layered hexagonal (held flat) AlN with Zn on 8.33% of the cation sites and Hf on 8.33% of the cation sites, clamped to the wurtzite phase's (0001) plane at +2% biaxial strain, one quasi-random Al40Zn4Hf4N48 cell
functional: r2SCAN+rVV10
effective CN of N: 3.8
mean interatomic distance from N to its bonded neighbors: 1.896 Å

reaction NiCp(NO)(g) + 5/2 SiH2I2(g) → NiSi(s) + cyclo[CH(SiI3)CHCHCHCH](g) + 1/2 SiI2(g) + 1/2 I2(g) + NH3(g) + H2O(g)
functional: CCSD(T) with measured sublimation enthalpies and rev-vdW-DF2's formation energy of the solid
heat of reaction at 298 K (ΔH): -3.26 eV

clean Si0.5Ge0.5(100)-p(2×2) surface with buckled dimers, one impact of a neutral 50 eV Ar atom, incident along the normal, aimed at a point 0.1 Å from the highest Si atom, on a line that passes 0.10 Å from Si 0.9 Å below the top and 1.97 Å from Ge 3.1 Å below the top, slab at 0 K, at the moment of the greatest force on the projectile
functional: r2SCAN molecular dynamics
remark: the slab is thin for this impact; one trajectory, not a mean
depth z of the projectile (z = 0 at the topmost host atom, z > 0 below): -0.21 Å

mono-F-terminated Si(100)-(2×1) (one F bonded to each dimer atom), etch step (*Si)2(*SiF)CF + F(g) → (*Si)2CF2 + *SiF• (F• breaking the C-Si dimer bond, from the C side; C in place of the reacting Si atom), periodic surface cell, 1.18 nm² in area
functional: RPBE//r2SCAN+rVV10
remark: not checked against measurements; other bonds change too
ΔE_rxn (separated reactants → product): -4.13 eV

α-cristobalite SiO2(101) with 4.9 single silanols per nm², C atom (in C2CoNO3; bonded to O and Co; one of 2 alike) of the adsorbed product of the step Co(CO)3(NO) → Co(CO)2(NO)* + CO, coverage 0.61 per nm²
functional: HSE06 ΔSCF on r2SCAN+rVV10 geometries
remark: its lab check passed, but had no case like this; the product may have lower forms
BE(C 1s) relative to E_vac of the surface prior to adsorption (single-line experimental calibration): 293.30 eV

sapphire (alumina), yttrium–carbon complex (Y(Al)–C(O)), charge 0, spin 1, about C1 symmetry, nucleus: C with 3 Al at 1.93 to 2.10 Å and 1 Y at 2.35 Å, part of the defect and with the most spin
functional: DD-PBE0 on HSE06 geometries
A_iso(¹³C): 29.9 MHz
¹³C anisotropic hyperfine parameter b (A∥ = a + 2b): -35.2 MHz
Voronoi atomic spin population ρ: 1.494 electrons

antipolar o-HfO2 (Pbca) with 12.5% La cation substitution compensated by 3.12% vacancies on the O sublattice, epitaxially strained to the (111) plane of the polar phase at +2% biaxial strain, in its own lowest-energy orientation, single Hf28La4O62 SQS
functional: r2SCAN+rVV10
average Bader charge of La: 2.15 e
average Bader charge of Hf: 2.72 e
average Bader charge of O: -1.37 e

amorphous Ga-Zn oxide (Ga:Zn = 2:1), O atom (bonded to 3 Ga; 2.91 Å from the defect) at an O vacancy with one H 3.0 Å away (charge -1; as H on metal; the missing O was bonded to 2 Ga and 2 Zn; the metals nearest to the vacant site are Ga at 1.1 Å, Ga at 1.7 Å, Zn at 2.5 Å, Ga at 3.2 Å and Zn at 3.4 Å)
functional: DFT (r2SCAN)
remark: not checked against measurements; a learned potential made the glass; metals trap two of the electrons; includes a lasting rearrangement of the glass; without the cell's charged background, about 0.2 eV higher per unit of positive charge; with the core hole its sign may differ
initial-state O 1s core-level binding energy shift relative to the O average in the defect-free film: -0.22 eV
ΔE_B(O 1s, initial state) with respect to the same site in the defect-free cell: 0.41 eV

clean rutile-TiO2(110) slab, F atom (bonded to 3 Ti of the surface) of reacted MoF6 (split into F4MoO (with O from the slab, on O and Ti) and 2 × F (on Ti)), surface coverage 0.87 nm⁻²
functional: HSE06 ΔSCF on r2SCAN+rVV10 geometries
remark: not checked against measurements; other products may be lower
F 1s XPS chemical shift referenced to the F atom bonded to Mo in the free MoF6 molecule: -1.73 eV

monoclinic hafnium oxide (P2_1/c), nitrogen–calcium complex (N(O)–Ca(Hf)), charge +1, spin 1, on the O site with 3 Hf at a mean 2.08 Å, about C1 symmetry, nucleus: Ca with 6 O at 2.14 to 2.43 Å and 1 N at 2.37 Å, part of the defect, 2.37 Å from the atom with the most spin
functional: hybrid DFT (HSE06)
remark: the isotropic part lacks core polarization
a_iso for calcium-43: 0.12 MHz
anisotropic ⁴³Ca hyperfine constant b (A∥ = a + 2b): -0.91 MHz

SiH2Cl2* → SiHCl2* + H* on Cl-precovered, Si-terminated TaSi2(10-12) (9.2 Cl/nm²), slab area 1.53 × 10⁻¹⁴ cm² per cell
functional: rev-vdW-DF2
remark: this method missed its lab check on clean surfaces' barriers; the surface itself rearranges; the layer rearranges into a lower form than its reference; it may split as it lands; the layer has a lower arrangement that the search missed; the barrier may be too high, as the path starts above the reactants' lowest state; counts from the reactant's rearranged layer; the top may be too high, as its layer is in a higher form than the reactant's; may include a further rebuilding of the surface; the layer is metastable
E_TS − E_IS, with the adsorbed reactant as initial state: 2.43 eV

Rh(acac)(CO)2 on Al-covered Rh(211) at 5.6 Al per nm², 1.78 nm² cell, acac: acetylacetonate
functional: RPBE//rev-vdW-DF2
remark: the same calculation in rev-vdW-DF2 missed its lab check on clean surfaces; it may split as it lands
adsorption energy E_ads (negative = bound): -2.96 eV

near-interface O vacancy complexed with 2 H atoms at Al2O3/cation-terminated In0.5Ga0.5As(001), 0.1 Å below interface 1 on the In0.5Ga0.5As side, top Al2O3/cation-terminated In0.5Ga0.5As(001) interface
functional: hybrid DFT (HSE06)
remark: one site in one model; not checked against measurements
total energy gain from adding 2 free H atoms, charge state +2 throughout: 5.54 eV
total energy gain from adding 2 free H atoms, charge state +1 throughout: 4.47 eV
total energy gain from adding 2 free H atoms, charge state 0 throughout: 4.10 eV
binding energy relative to 2 free H atoms (positive if bound), Fermi level at the VBM of In0.5Ga0.5As: 5.03 eV
binding energy relative to 2 free H atoms (positive if bound), Fermi level at mid-gap of In0.5Ga0.5As: 4.51 eV
E_b(2 H), free-atom reference, positive if bound, E_F at E_C(In0.5Ga0.5As): 4.10 eV

Y- and Mo-codoped o-Hf0.5Zr0.5O2 (Pca2₁), Y at 12.5% and Mo at 6.25% of the cation sublattice, zero external stress, one Hf13Zr13Y4Mo2O64 SQS supercell, one domain, index 1 for the long axis and 3 for the polar axis, pointing along P relative to fluorite
functional: r2SCAN+rVV10
remark: not checked against measurements
d33 piezoelectric coefficient: -3.2 pm/V
d31 piezoelectric coefficient: -5.0 pm/V
d32 piezoelectric coefficient: -2.3 pm/V
d15 piezoelectric coefficient: -4.1 pm/V
d24 piezoelectric coefficient: 8.4 pm/V
d33,f with in-plane substrate clamping, along c: -5.28 pm/V

ScBr3 + CH3C(O)OH → Sc(CH3C(O)O)Br2 + HBr (protonolysis, gas phase)
functional: ωB97M-V//ωB97X-D3(BJ)
remark: this method missed its lab check on activation energies; the saddle lies below the separated products
298 K activation enthalpy for the singlet channel measured from the separated-reactant asymptote: -75.1 kJ/mol

a-InGaZnO (In:Ga:Zn = 1:3:6), Ga atom (with a share of the trapped electrons; neighbours O at 1.86, 1.91 and 1.93 Å; nearest metal Ga at 2.43 Å; 2.82 Å from the defect) at an O vacancy holding one H (charge -1; as H on metal; the missing O was bonded to 1 Ga and 3 Zn; nearest metals Zn at 1.9 Å, Zn at 2.0 Å, Ga at 2.1 Å, Zn at 2.7 Å and Ga at 2.8 Å)
functional: LAK ΔSCF on r2SCAN geometries
remark: not checked against measurements; a learned potential made the glass; metals trap two of the electrons, and in HSE06 such forms are almost never as stable as charge +1; without the cell's charged background, about 0.2 eV higher per unit of positive charge
Ga 2p XPS binding energy shift vs. the mean over Ga atoms in the defect-free film: -0.28 eV

Cr segregant at the Ta-terminated Mo(110)/WC-type TaN(0001) coincidence interface, area per solute 1.05 nm², supercell with 15:14 surface cells, rotation angle 0.4°, in-plane strains in TaN of 1.4% and -0.7%
functional: DFT-PBEsol
remark: the same calculation in r2SCAN missed its lab check; an idealized interface, with no sites tried inside the TaN
Rice-Wang ΔW_sep per solute, solute retained on the cleaved TaN surface (< 0 embrittling): 0.84 eV

gaseous MoI2, name: molybdenum diiodide
functional: binary-encounter-Bethe (BEB) theory on G0W0 levels//ωB97X-D3(BJ)
remark: not checked against measurements
peak electron-impact total ionization cross section (TICS): 17.3 Å²
electron energy at the ionization cross section maximum: 56 eV

clean Al(110) surface after addition of 4.4 Cl/nm², recoil ejection of Cl from the surface, outermost Cl atom with 1 Cl-Al bond to the surface, recoil along the outward surface normal, 0.90 nm² cell, 0 K
functional: RPBE on r2SCAN geometries
remark: the same calculation in r2SCAN missed its lab check on differences between elements' cohesive energies
unrelaxed removal energy of neutral Cl (all atoms fixed): 3.48 eV

gas-phase reaction SiHCl3 + CH3C(O)OH → SiCl3OC(CH3)(O) + H2
functional: PBE0-D3(BJ)//ωB97X-D3(BJ)
remark: the same calculation in ωB97M-V missed its lab check on activation energies
298 K activation enthalpy for the singlet channel measured from the separated-reactant asymptote: 67.4 kJ/mol

monoclinic zirconia, vacancy–yttrium complex (Va(O)–Y(Zr)), defect charge -1, O site with CN = 3, host d(O–Zr) = 2.05–2.16 Å
functional: DFT (r2SCAN)
remark: such values missed their lab check
initial-state O 1s core-level binding energy shift relative to the pristine crystal for an atom 2.2 Å from the defect center: -0.28 eV
initial-state O 1s core-level binding energy shift relative to the pristine crystal for an atom 2.3 Å from the defect center: -0.35 eV
initial-state O 1s core-level binding energy shift relative to the pristine crystal for an atom 2.4 Å from the defect center: -0.41 eV
initial-state O 1s core-level binding energy shift relative to the pristine crystal for an atom 2.7 Å from the defect center: -0.41 eV
initial-state O 1s core-level binding energy shift relative to the pristine crystal for an atom 2.9 Å from the defect center: -0.37 eV
initial-state O 1s core-level binding energy shift relative to the pristine crystal for an atom 3.1 Å from the defect center: -0.06 eV

Ni(iPr-amd)2(ads) → Ni(CH3CH(CH2)NC(CH3)NCH(CH3)CH3)(iPr-amd)(ads) + H(ads) on C2H5-precovered (4.9 per nm²) Al/Ni-terminated NiAl(110), 1.64 nm² cell, iPr-amd: N,N'-diisopropylacetamidinate
functional: harmonic transition-state theory on optB88-vdW//rev-vdW-DF2
remark: the same calculation in rev-vdW-DF2 missed its lab check on clean surfaces' barriers; the barrier may be too high, as the path starts above the reactants' lowest state; may be too fast, as any rise to the separated fragments isn't counted
log10(k_f/s⁻¹) at 200 °C: -11.3
log10(k_f/s⁻¹) at 300 °C: -7.3
log10(k_f/s⁻¹) at 400 °C: -4.5
log10 of the reactive sticking coefficient at 300 °C, neglecting site blocking by the layer: -15.2

La–Y co-doped polar o-phase Hf0.5Zr0.5O2 (Pca2_1) with La on 6.25% and Y on 6.25% of cation sites, compensated by vacancies on 3.12% of O sites, zero external stress, one Hf14Zr14La2Y2O62 SQS supercell, one domain, index 1 for the long axis and 3 for the polar axis, pointing along P relative to fluorite
functional: DFT (LDA)
remark: not checked against measurements
d33 piezoelectric coefficient: -2.8 pm/V
d31 piezoelectric coefficient: 1.9 pm/V
d32 piezoelectric coefficient: -2.3 pm/V
d15 piezoelectric coefficient: 3.6 pm/V
d24 piezoelectric coefficient: 12.1 pm/V
d33,f with in-plane substrate clamping, along c: -2.91 pm/V

RuSi (ruthenium monosilicide) (Pm-3m), tungsten replacing silicon, chemical potentials bounded by the elemental phases or spontaneous vacancy formation, competing compounds not considered
functional: RPBE on r2SCAN geometries
remark: not checked against measurements; may not be converged with the cell's size
solution energy of W under Ru-rich conditions, relative to bulk W: 2.26 eV
solution energy of W under Si-rich conditions, relative to bulk W: 2.73 eV

bare wurtzite ZnO(10-10), ordered monolayer of the carboxylic acid C19H38O2 (R-COOH → RCOO* + H*, R = octadecyl, H* on a surface anion)
functional: BEEF-vdW on rev-vdW-DF2 geometries
remark: this kind of calculation missed its lab check
surface density that minimises the energy per adsorbed molecule (2.98, 3.98 and 4.47 compared): 2.98 molecules/nm²

β-gallium oxide (C2/m), tungsten replacing gallium, charge 0, spin 3/2, on the Ga site with 6 O at a mean 2.00 Å, about Cs symmetry, nucleus: W with 6 O at 2.07 to 2.14 Å, part of the defect and with the most spin
functional: hybrid DFT (HSE06)
remark: transition-metal guests' couplings missed their lab check; much of the isotropic part may be the PAW potential's error; the PAW potential made test molecules' isotropic parts too large; the orbital term is left out, and may be large; the isotropic part lacks core polarization; in a test radical the isotropic part was over 25% off the all-electron value
isotropic component of the ¹⁸³W hyperfine interaction: -157 MHz

amorphous gallium zinc oxide with an atomic Ga:Zn ratio of 1:2, O atom (of those within 4 Å) whose 1s level changes most at interstitial H (charge -1)
functional: LAK ΔSCF on r2SCAN geometries
remark: not checked against measurements; a learned potential made the glass; without the cell's charged background, about 0.2 eV higher per unit of positive charge; some sites include a lasting rearrangement of the glass; most sites probably have a lower form
average O 1s chemical shift from the mean oxygen binding energy in the defect-free film (29 sites): -0.29 eV
lowest O 1s core-level shift among 29 sites, relative to the mean O 1s binding energy of the defect-free film: -1.31 eV
O 1s BE shift vs. the defect-free film's O mean (highest of 29 sites): 0.60 eV
O 1s XPS binding energy shift from the oxygen average of the defect-free film, mean of the 6 sites coordinated to 2 Ga and 1 Zn: -0.20 eV
O 1s XPS binding energy shift from the oxygen average of the defect-free film, mean of the 8 sites coordinated to 1 Ga and 2 Zn: -0.38 eV
O 1s XPS binding energy shift from the oxygen average of the defect-free film, mean of the 6 sites coordinated to 1 Ga and 3 Zn: -0.10 eV

SiH(CH3)3 adsorbed on the (0001) surface of Ru precovered with 3.1 Me-amd per nm², 1.59 nm² cell, Me-amd: N,N'-dimethylacetamidinate
functional: rev-vdW-DF2
remark: this method missed its lab check on clean surfaces
adsorption energy E_ads (negative = bound): -0.39 eV

P-4m2 Si3Ge with 1.9×10²⁰ Sb atoms/cm³ occupying 1.56% of the Ge positions, ordered alloy, neutral dopants in a periodic supercell, undoped r2SCAN lattice parameters, without SOC
functional: LAK on r2SCAN geometries
remark: the same calculation in HSE06 missed its lab check
theoretical band-gap change ΔE_g for jellium electron doping of the pure host to the same carrier concentration: 0.002 eV

amorphous-phase MgSiO3, one He atom, deepest energy well in a single cell, centered 2.76 Å from the closest atom of the undisturbed matrix, with a closest contact of 2.77 Å between He and O
functional: PBE0-D3(BJ) on r2SCAN+rVV10 geometries
remark: not checked against measurements; a learned potential made the glass
E(host + dissolved gas) − E(host) − E(free gas): -0.04 eV

C (Fd-3m), interstitial N, net spin 0 μB at charge +1 and 1 μB at charge 0
functional: HISS
remark: such barriers missed their lab check, and real ones can be far lower
Marcus barrier height for hole trapping at the defect with charge 0: 1.42 eV

ordered Ga0.75Al0.25P (P-43m), boron replacing gallium, ordered alloy, at the chemical-potential limit that minimizes the defect formation energy, μ_B = -0.26 eV and μ_Ga = -0.35 eV referenced to the elements
functional: r2SCAN with HSE06 band edges
remark: not checked against measurements
ΔE_f(q = 0) with the Fermi energy at the VBM: 1.31 eV
midgap formation energy: 1.31 eV